Simulation summary

Σ21 (541)[-111] symmetric tilt grain boundary in diamond-cubic Si / DFT (r2SCAN) (remark: from thin grains and few k-points, so it can be tenths of an eV off; the cell has a built-in field; may depend on the cell's size) / highest occupied eigenvalue relative to the bulk VBM -0.06 eV / lowest unoccupied level measured from the bulk CBM 0.20 eV